Computed values

Q: What does r2SCAN+rVV10 give for monoclinic lead orthophosphate?
A: The heat of formation is -2.1 eV atom⁻¹.
In the lab, it shows a formation enthalpy of -2594 kJ/mol (298.15 K).

Task: estimate the DFT (r2SCAN) result for Ga₃ZnAs₄ (space group #215).
Answer: heat of formation -0.3 eV atom⁻¹

Q: What does DFT (r2SCAN) give for Ni₂YSrP₂ (space group #194)?
A: The heat of formation is -1.2 eV atom⁻¹.

Q: What does r2SCAN+rVV10 give for CuLuTe₂ (space group #10)?
A: The heat of formation is -1.0 eV atom⁻¹.